| Formula | Symmetry | System | Method | Specific surface energy [J m-2] |
|---|---|---|---|---|
| MgCdSn₂P₄ | I-4 | (1 0 1) surface | r²SCAN | 0.8 |